Ruddlesden-Popper La₂CoO₄ in #139, -2% biaxial strain in the (110) plane
functional: PBE
lattice constant a: 3.828 Å
lattice constant c: 12.58 Å
density: 7.225 g/cm³
mean distance to the nearest neighbour: 2.125 Å
shortest distance from La to its first shell of neighbours: 2.319 Å
longest distance from La to its first shell of neighbours: 2.813 Å

WCr₃O₈ in #65, -1.6% biaxial strain in the (001) plane
functional: PBEsol
lattice constant a: 6.231 Å
lattice constant b: 6.365 Å
lattice constant c: 5.929 Å
density: 6.607 g/cm³
mean distance to the nearest neighbour: 1.903 Å
shortest distance from Cr to its first shell of neighbours: 1.881 Å